## BaAg2GaGe [P4/nmm], neutral Ba vacancy, 30-atom cell, from the pure elements
PET-OMat-S (machine-learned potential) results
formation energy E_f: 2.98 eV

## Pt2ZrSr, (110) surface slab, film thickness ~10 Å, plane indexed on the ordered lattice
HSE results
calculated band gap: 0.00 eV

## CdPb2Te3 [No. 71], (001) surface, 13.2 Å slab
HISS results
calculated band gap: 1.16 eV

## Ag8Au, (110) surface slab, approx. thickness: 12 Å, orientation: {100} (parent cubic basis), substitution: Cu for outermost Ag
HSE results
calculated band gap: 0.00 eV

## Sc2Nb2Fe2SiGe3 [Cm]
HSE results
DOS within ~0.4 eV of EF: 0.463 states/eV per atom

## Fe6Co3Pt2Ni [P4mm], Ir substituting for Co (14-fold site), 8.33% Ir
GGA-PBEsol results
a: 2.704 Å
lattice parameter c: 19.52 Å
doped-site bond distance d_avg, averaged over the 14 nearest neighbours: 2.632 Å
relative change in mean atomic volume: 0.888 %

## Ta5Pd [P4/mmm], (110) surface, 9.3 Å film
HISS+SOC results
remark: doubtful: it includes the strain energy of another functional's geometry
E_surf: 2.75 J m⁻²

## ordered Sn0.75Ge0.25SeS [No. 1]
r2SCAN+D3(BJ) results
average distance from Sn to its 4 nearest neighbors: 2.491 Å